F adatom overlayer on Hf/N-terminated HfN(100), simulation cell of 1.03 nm² in the surface plane; RPBE//rev-vdW-DF2 (remark: not checked against measurements; the surface itself rearranges; the program warned about an electronic state; may be far too high, as forms that rebuild the surface were set aside); average formation energy per adsorbate with respect to F2 gas, 19.5 adsorbates/nm²: -3.78 eV
amorphous 1:2:1 indium-gallium-zinc oxide, O atom (bonded to 1 In, 1 Ga and 1 Zn; 3.84 Å from the defect) at interstitial H (charge -1; as a hydroxyl; nearest metals Ga at 2.5 Å, Ga at 2.6 Å, Ga at 2.9 Å, Ga at 3.0 Å and Zn at 3.2 Å); HSE06 on r2SCAN geometries (remark: such values missed their lab check; a learned potential made the glass; metals trap two of the electrons, and in HSE06 such forms are almost never as stable as charge +1); ¹⁷O quadrupole coupling constant (C_Q): 4.90 MHz